Simulation summary

[RPBE on r²SCAN geometries] substitutional indium on an palladium site in a-Pd80Si20, averaged over sites (remark: not checked against measurements; a learned potential made the glass; only 2 sites gave a value; sites were chosen for an easy hop of the host's atom): E_b(solute–V_Pd), neighbouring pair, positive for attraction = 0.19 eV